Simulation summary

amorphous mixed oxide of indium, gallium and zinc in the atomic proportions 2:3:1, O atom (bonded to 1 In and 2 Ga; 2.60 Å from the defect) at an O vacancy (charge +2; the missing O was bonded to 3 In and 1 Ga; nearest metals In at 2.4 Å, In at 2.4 Å, In at 2.5 Å, Ga at 2.6 Å and Ga at 2.6 Å)
functional: r²SCAN
remark: not checked against measurements; a learned potential made the glass; includes a lasting rearrangement of the glass; without the cell's charged background, about 0.2 eV higher per unit of positive charge; with the core hole its sign may differ
O 1s binding energy shift in the initial-state approximation, relative to the O mean in the pristine film: -0.30 eV
initial-state O 1s core-level shift (CLS) from the same atom's binding energy in the pristine structure: -0.03 eV

In-Zn-O in the amorphous phase (In:Zn at. ratio 5:1), O atom (bonded to 2 In and 2 Zn; 2.70 Å from the defect) at interstitial H (charge -1; as a hydroxyl; nearest metals Zn at 2.5 Å, Zn at 2.6 Å, In at 2.7 Å, In at 2.7 Å and In at 2.8 Å)
functional: r²SCAN
remark: not checked against measurements; a learned potential made the glass; it may ionize in a larger cell; metals trap two of the electrons, and in HSE06 such forms are almost never as stable as charge +1; without the cell's charged background, about 0.2 eV higher per unit of positive charge; with the core hole its sign may differ
O 1s binding energy shift in the initial-state approximation, relative to the O mean in the pristine film: -0.09 eV
initial-state O 1s core-level shift (CLS) from the same atom's binding energy in the pristine structure: -0.17 eV

amorphous mixed oxide of indium, gallium and zinc in the atomic proportions 3:1:2, O atom (bonded to 1 In, 1 Ga and 2 Zn; 3.49 Å from the defect) at interstitial H (charge -1; as a hydroxyl; nearest metals Ga at 2.4 Å, Ga at 2.5 Å, In at 2.6 Å, In at 2.7 Å and Zn at 3.2 Å)
functional: r²SCAN
remark: not checked against measurements; a learned potential made the glass; it may ionize in a larger cell; metals trap two of the electrons, and in HSE06 such forms are almost never as stable as charge +1; without the cell's charged background, about 0.2 eV higher per unit of positive charge; with the core hole its sign may differ
O 1s binding energy shift in the initial-state approximation, relative to the O mean in the pristine film: 0.07 eV
initial-state O 1s core-level shift (CLS) from the same atom's binding energy in the pristine structure: -0.07 eV

amorphous mixed oxide of indium, gallium and zinc in the atomic proportions 4:1:1, O atom (bonded to 3 In and 1 Ga; 2.73 Å from the defect) at an O vacancy holding one H (charge -1; as H on metal; the missing O was bonded to 2 In, 1 Ga and 1 Zn; nearest metals Zn at 2.0 Å, In at 2.2 Å, In at 2.3 Å, Ga at 2.5 Å and Ga at 3.3 Å)
functional: r²SCAN
remark: not checked against measurements; a learned potential made the glass; it may ionize in a larger cell; metals trap two of the electrons, and in HSE06 such forms are almost never as stable as charge +1; without the cell's charged background, about 0.2 eV higher per unit of positive charge; with the core hole its sign may differ
O 1s binding energy shift in the initial-state approximation, relative to the O mean in the pristine film: -0.03 eV
initial-state O 1s core-level shift (CLS) from the same atom's binding energy in the pristine structure: -0.30 eV

amorphous mixed oxide of indium, gallium and zinc in the atomic proportions 2:1:2, O atom (bonded to 2 In and 1 Zn; 1.73 Å from the defect) at interstitial H (charge -1; as a hydroxyl; nearest metals Zn at 2.5 Å, In at 2.8 Å, In at 3.0 Å, In at 3.1 Å and Zn at 3.2 Å)
functional: r²SCAN
remark: not checked against measurements; a learned potential made the glass; metals trap two of the electrons, and in HSE06 such forms are almost never as stable as charge +1; without the cell's charged background, about 0.2 eV higher per unit of positive charge; with the core hole its sign may differ
O 1s binding energy shift in the initial-state approximation, relative to the O mean in the pristine film: -0.32 eV
initial-state O 1s core-level shift (CLS) from the same atom's binding energy in the pristine structure: 0.16 eV

low-density amorphous structure of InGaZnO$_{4}$ at 5.53 grams per cubic centimetre, O atom (bonded to 2 In and 2 Zn; 3.53 Å from the defect) at an O vacancy with one H 2.7 Å away (charge -1; as H on metal; the missing O was bonded to 1 Ga and 2 Zn; the metals nearest to the vacant site are Ga at 1.4 Å, Zn at 1.8 Å, Ga at 2.9 Å, Zn at 3.4 Å and Ga at 3.7 Å)
functional: r²SCAN
remark: not checked against measurements; a learned potential made the glass; metals trap two of the electrons, and in HSE06 such forms are almost never as stable as charge +1; without the cell's charged background, about 0.2 eV higher per unit of positive charge; with the core hole its sign may differ
O 1s binding energy shift in the initial-state approximation, relative to the O mean in the pristine film: 0.07 eV
initial-state O 1s core-level shift (CLS) from the same atom's binding energy in the pristine structure: -0.44 eV

In-Zn-O in the amorphous phase (In:Zn at. ratio 2:1), O atom (bonded to 3 In and 1 Zn; to 2 In and 2 Zn without the defect; 2.67 Å from the defect) at interstitial H (charge -1; as H on metal; nearest metals Zn at 1.6 Å, Zn at 2.2 Å, Zn at 2.7 Å, In at 2.8 Å and Zn at 3.0 Å)
functional: r²SCAN
remark: not checked against measurements; a learned potential made the glass; usually not the lowest form at this charge; includes a lasting rearrangement of the glass; without the cell's charged background, about 0.2 eV higher per unit of positive charge; with the core hole its sign may differ
O 1s binding energy shift in the initial-state approximation, relative to the O mean in the pristine film: -0.14 eV
initial-state O 1s core-level shift (CLS) from the same atom's binding energy in the pristine structure: -0.26 eV

Ga-Zn-O in the amorphous phase (Ga:Zn at. ratio 1:1), O atom (bonded to 2 Ga and 1 Zn; 2.41 Å from the defect) at interstitial H (charge -1; as H on metal; nearest metals Zn at 1.7 Å, Ga at 1.8 Å, Zn at 2.6 Å, Ga at 2.7 Å and Zn at 2.7 Å)
functional: r²SCAN
remark: not checked against measurements; a learned potential made the glass; usually not the lowest form at this charge; without the cell's charged background, about 0.2 eV higher per unit of positive charge; with the core hole its sign may differ
O 1s binding energy shift in the initial-state approximation, relative to the O mean in the pristine film: -0.04 eV
initial-state O 1s core-level shift (CLS) from the same atom's binding energy in the pristine structure: -0.58 eV

amorphous form of Ga$_{2}$O$_{3}$, O atom (bonded to 3 Ga; 2.86 Å from the defect) at an O vacancy holding one H (charge +1; as H on metal; the missing O was bonded to 3 Ga; nearest metals Ga at 1.6 Å, Ga at 2.8 Å, Ga at 3.0 Å, Ga at 3.1 Å and Ga at 3.3 Å)
functional: r²SCAN
remark: not checked against measurements; a learned potential made the glass; without the cell's charged background, about 0.2 eV higher per unit of positive charge; with the core hole its sign may differ
O 1s binding energy shift in the initial-state approximation, relative to the O mean in the pristine film: 0.57 eV
initial-state O 1s core-level shift (CLS) from the same atom's binding energy in the pristine structure: 0.40 eV

amorphous mixed oxide of indium, gallium and zinc in the atomic proportions 1:2:1, O atom (bonded to 1 In and 2 Ga; 1.61 Å from the defect) at interstitial H (charge +1; as a hydroxyl; nearest metals Ga at 2.4 Å, Ga at 2.5 Å, In at 2.6 Å, Ga at 2.7 Å and In at 3.0 Å)
functional: r²SCAN
remark: not checked against measurements; a learned potential made the glass; without the cell's charged background, about 0.2 eV higher per unit of positive charge; with the core hole its sign may differ
O 1s binding energy shift in the initial-state approximation, relative to the O mean in the pristine film: 0.36 eV
initial-state O 1s core-level shift (CLS) from the same atom's binding energy in the pristine structure: 0.32 eV

In-Zn-O in the amorphous phase (In:Zn at. ratio 1:2), O atom (bonded to 1 In and 3 Zn; 2.92 Å from the defect) at an O vacancy holding one H (charge +1; as H on metal; the missing O was bonded to 4 Zn; nearest metals Zn at 1.9 Å, Zn at 1.9 Å, Zn at 2.0 Å, Zn at 2.5 Å and Zn at 3.5 Å)
functional: r²SCAN
remark: not checked against measurements; a learned potential made the glass; without the cell's charged background, about 0.2 eV higher per unit of positive charge; with the core hole its sign may differ
O 1s binding energy shift in the initial-state approximation, relative to the O mean in the pristine film: 0.04 eV
initial-state O 1s core-level shift (CLS) from the same atom's binding energy in the pristine structure: 0.10 eV

amorphous mixed oxide of indium, gallium and zinc in the atomic proportions 5:1:3, O atom (bonded to 2 In and 2 Zn; to 2 In and 1 Zn without the defect; 2.53 Å from the defect) at an O vacancy holding one H (charge -1; as H on metal; the missing O was bonded to 2 In and 2 Zn; nearest metals In at 1.7 Å, In at 2.0 Å, Zn at 2.3 Å, Zn at 2.9 Å and Ga at 3.6 Å)
functional: r²SCAN
remark: not checked against measurements; a learned potential made the glass; it may ionize in a larger cell; metals trap two of the electrons, and in HSE06 such forms are almost never as stable as charge +1; without the cell's charged background, about 0.2 eV higher per unit of positive charge; with the core hole its sign may differ
O 1s binding energy shift in the initial-state approximation, relative to the O mean in the pristine film: -0.14 eV
initial-state O 1s core-level shift (CLS) from the same atom's binding energy in the pristine structure: -0.10 eV

Ga-Zn-O in the amorphous phase (Ga:Zn at. ratio 2:1), O atom (bonded to 3 Ga; to 2 Ga and 1 Zn without the defect; 2.90 Å from the defect) at an O vacancy holding one H (charge +1; as H on metal; the missing O was bonded to 3 Ga; nearest metals Ga at 1.6 Å, Ga at 2.2 Å, Ga at 2.7 Å, Zn at 3.2 Å and Ga at 3.5 Å)
functional: r²SCAN
remark: not checked against measurements; a learned potential made the glass; without the cell's charged background, about 0.2 eV higher per unit of positive charge; with the core hole its sign may differ
O 1s binding energy shift in the initial-state approximation, relative to the O mean in the pristine film: 0.19 eV
initial-state O 1s core-level shift (CLS) from the same atom's binding energy in the pristine structure: -0.11 eV

amorphous In-Ga-Zn oxide (In:Ga:Zn = 2:1:3), O atom (bonded to 2 In and 1 Ga; to 1 In, 1 Ga and 1 Zn without the defect; 1.61 Å from the defect) at interstitial H (charge -1; as a hydroxyl; nearest metals Zn at 2.5 Å, Ga at 2.7 Å, Zn at 2.7 Å, In at 2.9 Å and In at 2.9 Å)
functional: r²SCAN
remark: not checked against measurements; a learned potential made the glass; it may ionize in a larger cell; metals trap two of the electrons, and in HSE06 such forms are almost never as stable as charge +1; includes a lasting rearrangement of the glass; without the cell's charged background, about 0.2 eV higher per unit of positive charge; with the core hole its sign may differ
O 1s binding energy shift in the initial-state approximation, relative to the O mean in the pristine film: -0.40 eV
initial-state O 1s core-level shift (CLS) from the same atom's binding energy in the pristine structure: -0.45 eV

amorphous In-Ga-Zn oxide (In:Ga:Zn = 2:1:1), O atom (bonded to 3 In; 3.44 Å from the defect) at an O vacancy (charge +2; the missing O was bonded to 2 In and 1 Ga; nearest metals In at 2.0 Å, In at 2.3 Å, Ga at 2.5 Å, In at 3.1 Å and In at 3.4 Å)
functional: r²SCAN
remark: not checked against measurements; a learned potential made the glass; includes a lasting rearrangement of the glass; without the cell's charged background, about 0.2 eV higher per unit of positive charge; with the core hole its sign may differ
O 1s binding energy shift in the initial-state approximation, relative to the O mean in the pristine film: -0.59 eV
initial-state O 1s core-level shift (CLS) from the same atom's binding energy in the pristine structure: -0.15 eV

amorphous Ga-Zn oxide (Ga:Zn = 5:1), O atom (bonded to 3 Ga; 2.63 Å from the defect) at interstitial H (charge -1; as H on metal; nearest metals Ga at 1.6 Å, Ga at 2.3 Å, Ga at 2.8 Å, Ga at 2.9 Å and Zn at 3.0 Å)
functional: r²SCAN
remark: not checked against measurements; a learned potential made the glass; usually not the lowest form at this charge; without the cell's charged background, about 0.2 eV higher per unit of positive charge; with the core hole its sign may differ
O 1s binding energy shift in the initial-state approximation, relative to the O mean in the pristine film: 0.56 eV
initial-state O 1s core-level shift (CLS) from the same atom's binding energy in the pristine structure: -0.20 eV

Ga-Zn-O in the amorphous phase (Ga:Zn at. ratio 1:5), O atom (bonded to 4 Zn; 2.80 Å from the defect) at interstitial H (charge +1; as a hydroxyl; nearest metals Zn at 2.4 Å, Zn at 2.5 Å, Zn at 2.6 Å, Zn at 2.8 Å and Zn at 2.8 Å)
functional: r²SCAN
remark: not checked against measurements; a learned potential made the glass; without the cell's charged background, about 0.2 eV higher per unit of positive charge; with the core hole its sign may differ
O 1s binding energy shift in the initial-state approximation, relative to the O mean in the pristine film: -0.50 eV
initial-state O 1s core-level shift (CLS) from the same atom's binding energy in the pristine structure: 0.43 eV

amorphous mixed oxide of indium, gallium and zinc in the atomic proportions 5:1:6, O atom (bonded to 1 In and 3 Zn; 3.21 Å from the defect) at interstitial H (charge -1; as a hydroxyl; nearest metals Zn at 2.6 Å, In at 2.7 Å, Ga at 2.8 Å, Zn at 2.8 Å and In at 2.8 Å)
functional: r²SCAN
remark: not checked against measurements; a learned potential made the glass; it may ionize in a larger cell; metals trap two of the electrons, and in HSE06 such forms are almost never as stable as charge +1; without the cell's charged background, about 0.2 eV higher per unit of positive charge; with the core hole its sign may differ
O 1s binding energy shift in the initial-state approximation, relative to the O mean in the pristine film: -0.12 eV
initial-state O 1s core-level shift (CLS) from the same atom's binding energy in the pristine structure: -0.03 eV

amorphous In-Ga-Zn oxide (In:Ga:Zn = 1:4:1), O atom (bonded to 1 In and 2 Ga; 2.55 Å from the defect) at an O vacancy holding one H (charge -1; as H on metal; the missing O was bonded to 3 Ga; nearest metals Ga at 1.6 Å, Ga at 1.7 Å, Ga at 2.1 Å, Ga at 3.4 Å and Ga at 3.5 Å)
functional: r²SCAN
remark: not checked against measurements; a learned potential made the glass; metals trap two of the electrons, and in HSE06 such forms are almost never as stable as charge +1; without the cell's charged background, about 0.2 eV higher per unit of positive charge; with the core hole its sign may differ
O 1s binding energy shift in the initial-state approximation, relative to the O mean in the pristine film: -0.01 eV
initial-state O 1s core-level shift (CLS) from the same atom's binding energy in the pristine structure: -0.07 eV

Ga-Zn-O in the amorphous phase (Ga:Zn at. ratio 1:2), O atom (bonded to 2 Ga and 2 Zn; 2.89 Å from the defect) at an O vacancy with one H 2.8 Å away (charge -1; as H on metal; the missing O was bonded to 3 Ga; the metals nearest to the vacant site are Ga at 1.5 Å, Ga at 1.6 Å, Ga at 2.5 Å, Zn at 3.3 Å and Zn at 3.7 Å)
functional: r²SCAN
remark: not checked against measurements; a learned potential made the glass; metals trap two of the electrons, and in HSE06 such forms are almost never as stable as charge +1; without the cell's charged background, about 0.2 eV higher per unit of positive charge; with the core hole its sign may differ
O 1s binding energy shift in the initial-state approximation, relative to the O mean in the pristine film: 0.17 eV
initial-state O 1s core-level shift (CLS) from the same atom's binding energy in the pristine structure: -0.17 eV

In-Ga-O in the amorphous phase (In:Ga at. ratio 1:5), O atom (neighbours Ga at 1.88 Å (which has 5 O), In at 2.01 Å (4 O), In at 2.09 Å (6 O)), melt-quench model no. 7, without defects
functional: r²SCAN
remark: not checked against measurements; a learned potential made the glass
O 1s binding energy shift in the initial-state approximation, relative to the O mean in the pristine film: 0.14 eV

amorphous In-Ga-Zn oxide (In:Ga:Zn = 1:3:2), O atom (bonded to 1 Ga and 2 Zn; 3.98 Å from the defect) at an O vacancy holding one H (charge -1; as H on metal; the missing O was bonded to 2 Ga and 1 Zn; nearest metals Ga at 1.5 Å, Ga at 1.6 Å, Zn at 2.0 Å, Ga at 3.5 Å and Zn at 3.5 Å)
functional: r²SCAN
remark: not checked against measurements; a learned potential made the glass; metals trap two of the electrons, and in HSE06 such forms are almost never as stable as charge +1; without the cell's charged background, about 0.2 eV higher per unit of positive charge; with the core hole its sign may differ
O 1s binding energy shift in the initial-state approximation, relative to the O mean in the pristine film: 0.27 eV
initial-state O 1s core-level shift (CLS) from the same atom's binding energy in the pristine structure: -0.02 eV

amorphous form of In$_{2}$O$_{3}$, O atom (bonded to 3 In; 1.88 Å from the defect) at interstitial H (charge -1; as a hydroxyl; nearest metals In at 2.5 Å, In at 2.6 Å, In at 2.8 Å, In at 2.9 Å and In at 3.0 Å)
functional: r²SCAN
remark: not checked against measurements; a learned potential made the glass; it may ionize in a larger cell; metals trap two of the electrons, and in HSE06 such forms are almost never as stable as charge +1; includes a lasting rearrangement of the glass; without the cell's charged background, about 0.2 eV higher per unit of positive charge; with the core hole its sign may differ
O 1s binding energy shift in the initial-state approximation, relative to the O mean in the pristine film: -0.14 eV
initial-state O 1s core-level shift (CLS) from the same atom's binding energy in the pristine structure: 0.29 eV

amorphous In-Ga oxide (In:Ga = 1:1), O atom (bonded to 4 In; to 3 In without the defect; 2.94 Å from the defect) at interstitial H (charge -1; as H on metal; nearest metals In at 1.8 Å, In at 2.1 Å, In at 3.1 Å, Ga at 3.3 Å and Ga at 3.3 Å)
functional: r²SCAN
remark: not checked against measurements; a learned potential made the glass; usually not the lowest form at this charge; includes a lasting rearrangement of the glass; without the cell's charged background, about 0.2 eV higher per unit of positive charge; with the core hole its sign may differ
O 1s binding energy shift in the initial-state approximation, relative to the O mean in the pristine film: -0.24 eV
initial-state O 1s core-level shift (CLS) from the same atom's binding energy in the pristine structure: 0.21 eV